First-principles data

Crystal, Space group, System, Method, Remark, Result
HfSiO₄, "I4₁/amd, no. 141", "nearest-neighbor Vac_O–P_Si pair, charge -1, atom: P with 2 O at 1.65 Å and 1 Si at 2.36 Å, part of the defect", PBEsol ΔSCF on r2SCAN geometries, "such values missed their lab check, which had only other elements", P 2p core-level binding energy shift relative to substitutional P on the Si site in charge state +1 -4.12 eV
one adsorbed Ni atom on an Pt(100) substrate, -, -, transition-state theory on RPBE with r2SCAN+rVV10's prefactor, the same calculation in r2SCAN+rVV10 missed its lab check on barriers, hopping rate per path in the easiest direction at 25 °C 0.0023 s⁻¹; hopping rate per path in the easiest direction at 100 °C 2.6 s⁻¹; hopping rate per path in the easiest direction at 250 °C 8200 s⁻¹; hopping rate per path in the easiest direction at 400 °C 700000 s⁻¹
β-Si₃N₄(0001) (clean surface), -, "etch step CHF3(g) → CHF (on 1 N) + 2 F (each on 1 Si), with the surface's Si-N parted, and Si-N and Si-N formed (CHF3 breaking its C-F bond), lateral cell size: 1.50 nm²", transition-state theory on rev-vdW-DF2//r2SCAN+rVV10, "not checked against measurements; the surface is metastable, as it has a lower form", decadic logarithm of the rate coefficient in s⁻¹ for passage over the barrier from the path's initial configuration at 25 °C 11.0; decadic logarithm of the rate coefficient in s⁻¹ for passage over the barrier from the path's initial configuration at 250 °C 11.8; decadic logarithm of the rate coefficient in s⁻¹ for passage over the barrier from the path's initial configuration at 600 °C 12.2
monoclinic β-Ga₂O₃ (C2/m) with 1.67% of the Ga atoms replaced by Ce (6.3×10²⁰ cm⁻³), -, "neutral dopant in a periodic supercell, site coordinated by 6 O, undoped r2SCAN lattice parameters, without SOC", r²SCAN, "not checked against measurements; dopant states pin the Fermi level, so the carrier count is an estimate", electron–dopant scattering potential (rms matrix element × cell volume) for states 0.56 Å⁻¹ apart and 0.92 eV from the band edge 26 eV Å³
clean (100) surface of TiN, -, "one impact of a neutral 5 eV H atom, along the surface normal, targeted 0.1 Å off the highest Ti atom, path 0.10 Å from Ti (0.2 Å deep) and 0.10 Å from N (2.2 Å deep), 0 K slab, depth zero at the host's highest atom, positive downward", r2SCAN molecular dynamics, "one trajectory, not a mean; leaves out the loss to the electrons, which may be larger", distance between the projectile and the closest atom at time 0.3 fs 2.84 Å; distance between the projectile and the closest atom at time 2.1 fs 2.20 Å; distance between the projectile and the closest atom at time 3.9 fs 1.57 Å; distance between the projectile and the closest atom at time 6.1 fs 1.03 Å; distance between the projectile and the closest atom at time 7.1 fs 1.14 Å; distance between the projectile and the closest atom at time 9.2 fs 1.81 Å
zincblende GaAs, -, "nearest-neighbor Vac_Ga–Se_As pair, charge 0, spin 1, about Cs symmetry, nucleus: As with 4 Ga at 2.45 to 2.48 Å, 4.09 Å from the atom with the most spin, mean of 2 alike", HSE06, the ground state is unsure; the isotropic part lacks core polarization; in a test radical the isotropic part was over 25% off the all-electron value, arsenic-75 hyperfine tensor eigenvalue with the smallest absolute value 5.40 MHz; ⁷⁵As principal hyperfine coupling constant of intermediate magnitude 5.97 MHz; largest-magnitude principal value of the ⁷⁵As hyperfine tensor 31.2 MHz
interstitial O near the Al₂O₃/Ge(001) interface, -, "0.1 Å into the amorphous Al2O3 from interface 2, the lower (001) face of Ge against Al2O3, bonded to 1 Al + 2 Ge at charge 0, bonded to 2 Ge at charge -2", r²SCAN, one site in one model; one charge is only metastable; includes a wider rearrangement of the stack; its rebonding leaves an atom further out short of a bond; the defect moves or rebonds away from this site; not converged with the cell's size; the same calculation in HSE06 missed its lab check, defect level (0/-1) above E_V of germanium 1.50 eV; defect level (0/-2) above E_V of germanium 0.89 eV; defect level (-1/-2) above E_V of germanium 0.28 eV
Si₂Cl₆/wz-ZnO(101̄0) (clean), -, molecularly adsorbed at 0.75 per nm², r2SCAN+rVV10, "not checked against measurements; at best metastable, as a reacted form is lower in r2SCAN+rVV10", adsorption energy (negative if bound) -2.27 eV
SiO₂(101) surface in the α-cristobalite phase with a silanol number of 4.9 OH/nm² (single silanols), -, "etch step (*NH)Si(CH3)3 + HCl(g) → *NH2 + SiCl(CH3)3(g) (HCl breaking the last Si-N back bond), lateral cell size: 1.63 nm²", HSE06-D3(BJ)//r2SCAN+rVV10, not checked against measurements; a proton is already shared or passed in the adsorbed state, E_ads = E(surface + reactant) − E(surface) − E(reactant) -0.94 eV
single Re atom on free-standing monolayer 1H-WS₂ with one S of the top layer substituted by O, -, "adsorbed state reached from the upper face, periodic substrate layer of 81 atoms", HSE06+rVV10 on r2SCAN+rVV10 geometries, -, highest occupied level relative to vacuum on the atom side -5.06 eV; ε_LUMO relative to E_vac on the atom's side -3.99 eV
pristine Si(100) in the p(2×2) asymmetric-dimer structure, -, "one impact of a neutral 25 eV Kr atom, θ_i = 0° from the normal, aim point 0.1 Å off the topmost Si, impact parameter b = 0.10 Å (top Si) and 1.82 Å (Si, 1.4 Å deep), T_slab = 0 K, depth = 0 at the topmost host atom, positive downward", r2SCAN molecular dynamics, "one trajectory, not a mean", kinetic energy of the target slab 1.3 fs into the simulation 0.00 eV; kinetic energy of the target slab 9.9 fs into the simulation 0.00 eV; kinetic energy of the target slab 18.5 fs into the simulation 0.03 eV; kinetic energy of the target slab 27.4 fs into the simulation 0.48 eV; kinetic energy of the target slab 37.3 fs into the simulation 5.76 eV; kinetic energy of the target slab 51.5 fs into the simulation 15.15 eV
clean Cu(100), -, "one impact of a neutral 25 eV Ar atom, launched straight down at a 0 K slab, toward a spot 0.1 Å from the highest Cu atom, on a line 0.10 Å from a top Cu and 1.69 Å from another Cu 1.8 Å below the top", r2SCAN molecular dynamics, "one trajectory, not a mean", "KE of reflected Ar 3.02 eV; fraction of incident energy retained by the reflected Ar 12.1 %; polar exit angle θ_f of scattered Ar, measured from the normal 16 degrees; change in flight direction of the Ar projectile on reflection 164 degrees"
amorphous 3:1:1 indium-gallium-zinc oxide, -, "O atom (bonded to 2 In and 1 Ga; 3.73 Å from the defect) at an O vacancy (charge +2; the missing O was bonded to 2 In and 1 Ga; nearest metals Ga at 1.7 Å, In at 2.1 Å, In at 2.3 Å, In at 3.2 Å and Ga at 3.3 Å)", r²SCAN, "not checked against measurements; a learned potential made the glass; without the cell's charged background, about 0.2 eV higher per unit of positive charge; with the core hole its sign may differ", "O 1s binding energy shift without final-state effects, relative to the O average in the defect-free film -0.16 eV; initial-state chemical shift of the O 1s XPS binding energy from the same atom's defect-free value 0.10 eV"
(111) MgO/BeO superlattice in the rock-salt structure, -, "4/2 cation-layer stacking, stress-free, P21/m symmetry, a_pc ≤ b_pc ≤ c_pc", PBEsol on r2SCAN+rVV10 geometries, not checked against measurements, average Born effective charge of O along the a axis -1.93 e; mean Born effective charge Z*_bb of O -1.93 e; average Born effective charge of O along the c axis -1.84 e
"breaking of the Hf-O bond in a cluster model of HfO₂, Hf(OH)F₂-OHf(OH)₃, by HF with H₃O⁺ participation in the aqueous phase", -, "reactants plus 3 explicit H2O, preformed etchant complex conc. 1 M, incoming group attaches to the metal first", r2SCAN-D4/SMD//B3LYP-D4, "this method missed its lab check; the change with temperature is unreliable; the metal has fewer neighbors than in many solids, so may react far more easily than its film; the metal may hold too few waters; ωB97M-V's barriers on metals are below measured ones; forms with a further bridge, which can be much lower, were left out", "log10 k (Eyring, per bond, k in s⁻¹, 80 °C, 1 M preassociated etchant) 4.4"
amorphous 1:3:6 indium-gallium-zinc oxide, -, "Zn atom (neighbours O at 1.89, 2.04 and 2.06 Å; H at 1.66 Å; nearest metal Zn at 2.68 Å; 1.66 Å from the defect) at an O vacancy holding one H (charge +1; as H on metal; the missing O was bonded to 4 Zn; nearest metals Zn at 2.0 Å, Zn at 2.0 Å, Zn at 2.9 Å, Zn at 2.9 Å and Zn at 3.3 Å)", r²SCAN, "such values missed their lab check; a learned potential made the glass; the sign means little, as η is near 1", C_Q(⁶⁷Zn) 17.6 MHz; η_Q 0.97